First-principles data

Compound  Case  Functional  Remark  Result
O interstitial in amorphous Ga₂O₃  site where the 0 charge state forms a peroxide anion, each O coordinated to two Ga, at 1.93 and 1.96 Å for one O and 2.03 and 2.12 Å for the other  HSE  a learned potential made the glass; not checked against measurements, and a related check on crystals missed; a single hole may be bound too weakly; one site in one model; a lower form of another sort isn't counted  effective correlation energy U -1.08 eV
interstitial O in amorphous In-Ga-O with an In/Ga atomic ratio of 1/2  peroxide site, bond lengths at q = 0: O(1)–Ga 1.83 Å, O(1)–In 2.26 Å, O(2)–In 2.14 and 2.45 Å  r²SCAN  a learned potential made the glass; not checked against measurements, and a related check on crystals missed; a single hole may be bound too weakly; one site in one model; includes a lasting rearrangement of the glass  effective correlation energy U -0.13 eV
Si dangling bond (backed by two Si and one O) near the interface of SiO2 on Si(001) under 1.5% biaxial compression  depth in Si = 0.8 Å, relative to interface 2  HISS  one site in one model; the same calculation in HSE06 failed its lab check  effective correlation energy U (charge 0) 0.98 eV
O₂ as a molecular interstitial in an amorphous oxide with cation composition In:Ga = 3:1  site: beside a void, species at charge 0: triplet O₂, metal bonds: In at 2.64 Å for one O, none for the other O  HSE  a learned potential made the glass; not checked against measurements, and a related check on crystals missed; one site in one model  effective correlation energy U 0.33 eV
O₂ as a molecular interstitial in an amorphous oxide with cation composition Ga:Zn = 1:2  site by a void, relaxed structure for q = 0: triplet O₂, zero metal coordination on each O  r²SCAN  a learned potential made the glass; not checked against measurements, and a related check on crystals missed; one site in one model; includes a lasting rearrangement of the glass  effective correlation energy U -0.20 eV
low-density amorphous InGaZnO₄ (4.75 g/cm³) with one O atom replaced by N  O site, original bond lengths 1.83 Å (Ga), 2.10 Å (In), 2.21 Å (In)  DD-PBE0  a learned potential made the glass; not checked against measurements, and a related check on crystals missed; a single hole may be bound too weakly; one site in one model  effective correlation energy U 1.42 eV
hole-induced peroxide defect (self-trapped holes, net charge +2) in amorphous In-Ga-Zn oxide of atomic ratio In:Ga:Zn = 1:3:2  on atoms within a few Å of an O site at the top of the valence band, originally bonded to Zn at 1.93 Å, Zn at 2.07 Å, In at 2.09 Å, Zn at 2.14 Å  HISS  a learned potential made the glass; not checked against measurements, and a related check on crystals missed; a single hole may be bound too weakly; one site in one model  effective correlation energy U -0.93 eV
interstitial O in a non-crystalline In-Ga-Zn mixed oxide (In:Ga:Zn = 3:2:1 by moles of metal)  at a site where it rests at charge 0 as a peroxide ion, with O bonded to In at 2.15 Å, Zn at 2.17 Å, In at 2.55 Å, and O bonded to Ga at 1.88 Å, Zn at 2.19 Å  DD-PBE0  a learned potential made the glass; not checked against measurements, and a related check on crystals missed; a single hole may be bound too weakly; one site in one model  effective correlation energy U -0.71 eV
oxygen interstitial near the heterointerface of an amorphous SiO₂ film on amorphous InGaZnO₄  2.9 Å into the amorphous InGaZnO4 from interface 2, bonded to 2 O + 1 Zn at charge +2, bonded to 1 In + 1 Si + 2 Zn at charge -2  HISS  one site in one model; its depth differs with its charge; the same calculation in HSE06 missed its lab check  effective correlation energy U (charge +1) 0.49 eV; effective correlation energy U (charge 0) 1.29 eV
interstitial O near the interface of amorphous Al2O3 on amorphous InGa3Zn2O8  0.9 Å into the amorphous InGa3Zn2O8 from interface 2, bonded to 1 Al + 1 In + 1 O at charge +2, bonded to 1 Ga + 1 In + 1 Zn at charge -2  HISS  one site in one model; not converged with the cell's size; the same calculation in HSE06 missed its lab check  effective correlation energy U (charge +1) -0.55 eV
an N vacancy near the interface of SiO2 on Si3N4  1.8 Å into the amorphous Si3N4 from interface 1, at a site bonded to 3 Si  HISS  one site in one model; the defect moves or rebonds away from this site; the same calculation in HSE06 missed its lab check  effective correlation energy U (charge 0) 0.10 eV
N-for-O substitution in amorphous Ga-Zn oxide with 2 Ga to every 1 Zn  O site originally coordinated by three Ga atoms at 1.84, 1.86 and 1.87 Å  HSE  a learned potential made the glass; not checked against measurements, and a related check on crystals missed; a single hole may be bound too weakly; one site in one model  effective correlation energy U -0.18 eV
near-interface V_N, Si₃N₄ on the polar faces of Al₀.₂₅Ga₀.₇₅N  2.3 Å from the N-face Al₀.₂₅Ga₀.₇₅N (000-1) interface (interface 2) into the amorphous Si₃N₄, bonded to 3 Si  r²SCAN  one site in one model; the defect moves or rebonds away from this site; a nearby site is lower; a lower state of another sort isn't counted; includes a wider rearrangement of the stack; not converged with the cell's size; the same calculation in HSE06 missed its lab check  effective correlation energy U (charge +2) -2.05 eV
O vacancy near the interface of HfO₂ on SiO₂ on Si(001)  2.1 Å into the amorphous SiO2 from interface 2, the first interface of SiO2 with HfO2, at a site bonded to 2 Si  TASK  one site in one model; includes a wider rearrangement of the stack; not converged with the cell's size; the same calculation in HSE06 missed its lab check  effective correlation energy U (charge +1) -0.52 eV
O₂_i molecule in a-In-Ga-Zn-O at an In:Ga:Zn atomic ratio of 1:2:1  site by a void, relaxed structure for q = 0: triplet O₂, zero metal coordination on each O  HISS  a learned potential made the glass; not checked against measurements, and a related check on crystals missed; one site in one model  effective correlation energy U 0.46 eV
near-interface O vacancy in Al₂O₃/GaN(0001)  3.2 Å from the N-face GaN (000-1) interface (interface 2) into the amorphous Al₂O₃, bonded to 3 Al  HISS  one site in one model; includes a wider rearrangement of the stack; not converged with the cell's size; a lower structure may be missing; the same calculation in HSE06 missed its lab check  effective correlation energy U (charge +1) 0.41 eV
substitutional N at the O site in a-InGaZnO with In:Ga:Zn = 2:1:2  site-averaged  DD-PBE0  a learned potential made the glass; not checked against measurements, and a related check on crystals missed; a single hole may be bound too weakly  effective correlation energy U -0.12 eV
interstitial C near SiO₂ on the (0001) and (000-1) faces of 4H-SiC  0.9 Å into the amorphous SiO2 from interface 1, the Si face, (0001), of 4H-SiC against SiO2, bonded to 1 C + 1 O + 1 Si at charge +2, bonded to 1 C + 2 Si at charge -2  r²SCAN  one site in one model; the defect moves or rebonds away from this site; the same calculation in HSE06 missed its lab check  effective correlation energy U (charge +1) 0.82 eV; effective correlation energy U (charge 0) 0.71 eV; effective correlation energy U (charge -1) 0.82 eV
interstitial O in amorphous Ga-Zn oxide (Ga:Zn = 1:5)  at a site where it rests at charge 0 as a peroxide ion, with O bonded to Zn at 2.01 Å, Zn at 2.05 Å, Zn at 2.08 Å, and O bonded to Zn at 2.00 Å, Zn at 2.14 Å  HISS  a learned potential made the glass; not checked against measurements, and a related check on crystals missed; a single hole may be bound too weakly; one site in one model; includes a lasting rearrangement of the glass; a lower form of another sort isn't counted  effective correlation energy U -1.65 eV
an interstitial O2 molecule in amorphous In-Ga-Zn oxide (In:Ga:Zn = 4:1:1)  at a site beside a void where it rests at charge 0 as a triplet O2 molecule, with O bonded to no metal, and O bonded to In at 2.59 Å  HSE  a learned potential made the glass; not checked against measurements, and a related check on crystals missed; one site in one model  effective correlation energy U 0.63 eV
N on O's site in amorphous In-Zn oxide (In:Zn = 1:1)  at an O site originally bonded to Zn at 1.95 Å, In at 2.05 Å, In at 2.11 Å  r²SCAN  a learned potential made the glass; not checked against measurements, and a related check on crystals missed; a single hole may be bound too weakly; one site in one model  effective correlation energy U -0.33 eV
an interstitial O2 molecule in amorphous Ga-Zn oxide (Ga:Zn = 1:1)  at a site beside a void where it rests at charge 0 as a triplet O2 molecule, with O bonded to no metal, and O bonded to no metal  HSE  a learned potential made the glass; not checked against measurements, and a related check on crystals missed; one site in one model  effective correlation energy U 0.13 eV
oxygen interstitial near the heterointerface of an amorphous Al₂O₃ film on amorphous InGaZn₄O₇  2.3 Å from interface 2 in a-Al₂O₃, bonded to 3 Al for q = 0 and to 3 Al for q = -2  TASK  one site in one model; the defect moves or rebonds away from this site; not converged with the cell's size; the same calculation in HSE06 missed its lab check  effective correlation energy U (charge -1) -0.27 eV
interstitial O in a non-crystalline In-Ga-Zn mixed oxide (In:Ga:Zn = 2:3:1 by moles of metal)  where the defect of charge 0 is a peroxide species, first O coordinated to Ga at 1.97 Å and In at 2.33 and 2.58 Å, second to In at 2.29 and 2.43 Å  DD-PBE0  a learned potential made the glass; not checked against measurements, and a related check on crystals missed; a single hole may be bound too weakly; one site in one model  effective correlation energy U -0.44 eV